{"formula": "P21/c monoclinic phase of HfO₂ with Pr dopants at 6.25% of cation sites and charge-neutralizing O vacancies at 1.56% of sites", "case": "stress-free, one quasi-random Hf30Pr2O63 cell", "xc": "LDA", "remark": "not checked against measurements", "short lattice constant of the pseudocubic cell [angstrom]": 5.072, "intermediate-length cell edge in the pseudocubic setting [angstrom]": 5.178, "pseudocubic long-axis length [angstrom]": 5.226}
{"formula": "monoclinic (P21/c) Hf0.25Zr0.75O2", "case": "stress-free, one quasi-random Zr24Hf8O64 cell", "xc": "PBEsol", "short lattice constant of the pseudocubic cell [angstrom]": 5.120, "intermediate-length cell edge in the pseudocubic setting [angstrom]": 5.202, "pseudocubic long-axis length [angstrom]": 5.289}
{"formula": "monoclinic (P21/c) ZrO2 with Sr on 3.12% of the cation sites and compensating vacancies on 1.56% of the O sites", "case": "clamped to the polar phase's (111) plane at +3% biaxial strain, in its own lowest orientation, one quasi-random Zr31SrO63 cell", "xc": "r²SCAN+rVV10", "remark": "not checked against measurements", "short lattice constant of the pseudocubic cell [angstrom]": 5.011, "intermediate-length cell edge in the pseudocubic setting [angstrom]": 5.180, "pseudocubic long-axis length [angstrom]": 5.370}
{"formula": "monoclinic (P21/c) Hf0.5Zr0.5O2 with Y on 9.38% of the cation sites and P on 9.38% of the cation sites", "case": "stress-free, one quasi-random Hf13Zr13Y3P3O64 cell", "xc": "PBEsol", "remark": "not checked against measurements; a more distorted form of the stress-free monoclinic phase is lower", "short lattice constant of the pseudocubic cell [angstrom]": 5.122, "intermediate-length cell edge in the pseudocubic setting [angstrom]": 5.167, "pseudocubic long-axis length [angstrom]": 5.353}
{"formula": "(Y,Ta)-codoped HfO₂ in the non-polar Pbcn phase, with Y on 12.5% and Ta on 12.5% of cation sites", "case": "stress-free, one quasi-random Hf24Y4Ta4O64 cell", "xc": "PBEsol", "remark": "not checked against measurements", "short lattice constant of the pseudocubic cell [angstrom]": 4.932, "intermediate-length cell edge in the pseudocubic setting [angstrom]": 5.216, "pseudocubic long-axis length [angstrom]": 5.718}
{"formula": "monoclinic (P21/c) HfO2 with Sn on 25% of the cation sites", "case": "stress-free, one quasi-random Hf24Sn8O64 cell", "xc": "PBEsol", "remark": "not checked against measurements", "short lattice constant of the pseudocubic cell [angstrom]": 5.115, "intermediate-length cell edge in the pseudocubic setting [angstrom]": 5.131, "pseudocubic long-axis length [angstrom]": 5.334}
{"formula": "tetragonal (P42/nmc) Hf0.5Zr0.5O2 with La on 6.25% of the cation sites and compensating vacancies on 1.56% of the O sites", "case": "clamped to the polar phase's (111) plane at -1% biaxial strain, in its own lowest orientation, one quasi-random Hf15Zr15La2O63 cell", "xc": "LDA", "remark": "not checked against measurements; the tetragonal cell is distorted, and is tetragonal only on average", "short lattice constant of the pseudocubic cell [angstrom]": 5.055, "intermediate-length cell edge in the pseudocubic setting [angstrom]": 5.064, "pseudocubic long-axis length [angstrom]": 5.136}
{"formula": "ZrO₂ in the tetragonal P42/nmc phase with 12.5% indium and 12.5% tantalum substitution on the cation sublattice", "case": "stress-free, one quasi-random Zr24In4Ta4O64 cell", "xc": "r2SCAN", "remark": "not checked against measurements; the tetragonal cell has distorted in this method", "short lattice constant of the pseudocubic cell [angstrom]": 5.085, "intermediate-length cell edge in the pseudocubic setting [angstrom]": 5.102, "pseudocubic long-axis length [angstrom]": 5.314}